First-principles data

When the recoil ejection of Ge from the surface of bare Si0.5Ge0.5(100), with buckled dimers (p(2×2)) (kick 25° from the outward normal at a random open azimuth to the Ge atom, which has 2 Ge-Ge and 1 Ge-Si bonds to the surface and is outermost, 1.22 nm² cell at 0 K, one trajectory after a recoil of 6.7 eV) is calculated with r²SCAN molecular dynamics, the highest force resisting the escape of Ge from the surface is 3.10 eV/Å, the germanium height increase Δh at peak force is 1.00 Å, the ejection angle from the surface normal as the Ge clears the surface is 54 degrees, the lateral kinetic energy of the Ge atom as it clears the surface is 0.32 eV, the slab kinetic energy as the Ge atom clears the surface is 0.37 eV and the displacement of the most displaced slab atom as the germanium atom clears the surface is 0.66 Å. We ran rev-vdW-DF2 on one P atom replacing one Si atom 1.9 Å under the Si-terminated (10-12) face of NbSi2 and found that its perpendicular height of phosphorus measured from the outermost atoms of the clean surface is -1.82 Å, its shift of P from its lattice site is 0.09 Å, its r(P–nearest Si) is 2.46 Å, its r(P–nearest Nb) is 2.52 Å, its P Bader charge is -1.03 e and its largest host-lattice atomic displacement u_max is 0.07 Å.